First-principles data

* the gas-phase dissociative ionization e⁻ + SnMe(CF3) → SnMe + CF3⁺ + 2 e⁻: r²SCAN-D4//ωB97X-D3(BJ) (remark: not checked against measurements) thermodynamic threshold energy at 0 K 11.40 eV
* the gas-phase dissociative electron attachment e⁻ + Mo(O)H2 → MoH2⁻ + O: r²SCAN-D4//ωB97X-D3(BJ) (remark: not checked against measurements) thermodynamic threshold energy at 0 K 5.48 eV
* SiHCl2⁺ formation from gas-phase SiHFCl2 (e⁻ + SiHFCl2 → SiHCl2⁺ + F + 2e⁻): CCSD(T)//ωB97X-D3(BJ) (remark: not checked against measurements) thermodynamic threshold energy at 0 K 14.47 eV
* electron-induced dipolar dissociation of gaseous NbFCl3 into Cl⁻ and NbFCl2⁺: r²SCAN-D4//ωB97X-D3(BJ) (remark: not checked against measurements) thermodynamic threshold energy at 0 K 8.66 eV
* gas-phase dissociative ionization e⁻ + AlCl3(py) → AlCl3 + pyridine⁺ + 2 e⁻, py: pyridine: r²SCAN-D4//ωB97X-D3(BJ) (remark: not checked against measurements) thermodynamic threshold energy at 0 K 10.58 eV
* the gas-phase dissociative electron attachment e⁻ + 1-C6H12 → CH3CH2CHCH2CHCH2⁻ + H, parent molecule: 1-hexene: ωB97M-V//ωB97X-D3(BJ) (remark: not checked against measurements) thermodynamic threshold energy at 0 K 4.05 eV
* MoCl2⁻ formation through loss of neutral NH2 in DEA to gaseous MoCl2(NH2): ωB97M-V//ωB97X-D3(BJ) (remark: not checked against measurements) thermodynamic threshold energy at 0 K 1.28 eV
* gas-phase dissociative ionization e⁻ + GaMe2(Me-amd) → GaMe(Me-amd)⁺ + CH3 + 2 e⁻, Me-amd: N,N'-dimethylacetamidinato: PBE0-D3(BJ)//ωB97X-D3(BJ) (remark: not checked against measurements) thermodynamic threshold energy at 0 K 8.34 eV
* gas-phase dissociative ionization e⁻ + Zn(NHtBu) → Zn⁺ + NHtBu + 2 e⁻: ωB97M-V//ωB97X-D3(BJ) (remark: not checked against measurements) thermodynamic threshold energy at 0 K 10.16 eV
* PO2⁺ + OH⁻ channel in the electron-impact ion-pair dissociation of gas-phase PO2(OH): ωB97M-V//ωB97X-D3(BJ) (remark: not checked against measurements) thermodynamic threshold energy at 0 K 13.64 eV
* gas-phase dissociative electron attachment e⁻ + TaCl(OMe) → Ta(OMe)⁻ + Cl: CCSD(T)//ωB97X-D3(BJ) (remark: not checked against measurements; a ground state's spin is unsure) thermodynamic threshold energy at 0 K 4.98 eV
* the gas-phase dissociative electron attachment e⁻ + Si(nBu)F2 → SiF2⁻ + nBu: B2GP-PLYP-D3(BJ)//ωB97X-D3(BJ) (remark: not checked against measurements) thermodynamic threshold energy at 0 K 1.40 eV
* reaction SiH2Br2(g) + e⁻ → SiH2Br⁻(g) + Br(g): CCSD(T)//ωB97X-D3(BJ) (remark: not checked against measurements) thermodynamic threshold energy at 0 K 1.89 eV
* the gas-phase ion-pair formation e⁻ + GeF → Ge⁺ + F⁻ + e⁻: ωB97M-V//ωB97X-D3(BJ) (remark: not checked against measurements) thermodynamic threshold energy at 0 K 9.60 eV
* Ru(CO)3⁻ formation through loss of neutral CO in DEA to gaseous Ru(CO)4: B2GP-PLYP-D3(BJ)//ωB97X-D3(BJ) (remark: not checked against measurements) thermodynamic threshold energy at 0 K -0.17 eV
* gas-phase dissociative electron attachment e⁻ + NiCpF → NiF⁻ + Cp: PBE0-D3(BJ)//ωB97X-D3(BJ) (remark: not checked against measurements; a ground state's spin is unsure) thermodynamic threshold energy at 0 K 2.19 eV